Computed values

Q: What does PBEsol+DMFT at 600 K give for NiSeS (P2<sub>1</sub>3, no. 198) (double counting: following, kelvin: 600)?
A: The magnetic ions' share of the states at the poorer edge of the gap by DMFT, taken as 0 if there is no gap or a wide band sets it is 0.0 %.

Q: What does PBEsol+DMFT at 600 K with a fixed double counting give for L21 Co<sub>2</sub>MnSn (double counting: fixed, kelvin: 600)?
A: The magnetic ions' share of the states at the poorer edge of the gap by DMFT, taken as 0 if there is no gap or a wide band sets it is 0.0 %.

Task: estimate the PBEsol+DMFT at 600 K with no U on the anions result for FeN (F-43m, no. 216) (double counting: following, kelvin: 600).
Answer: magnetic ions' share of the states at the poorer edge of the gap by DMFT, taken as 0 if there is no gap or a wide band sets it 0.0 %

Task: estimate the PBEsol+DMFT at 600 K result for Rb<sub>2</sub>CrSe<sub>2</sub> (Ibam, no. 72) (double counting: following, kelvin: 600).
Answer: magnetic ions' share of the states at the poorer edge of the gap by DMFT, taken as 0 if there is no gap or a wide band sets it 0.0 %